DFT results

## monoclinic HfO2, carbon-on-oxygen substitution, on the O site with 3 Hf neighbours at a mean 2.08 Å, net spin 0 μB at charge +4 and 1 μB at charge +3, in a metastable form at charge +4
HISS results
remark: it has rearranged away from the named sites; the host also self-traps holes; such barriers missed their lab check, and real ones can be far lower
classical capture barrier from the configuration-coordinate curves (hole capture at charge +3): 0.34 eV
Marcus capture barrier (hole capture at charge +3): 0.30 eV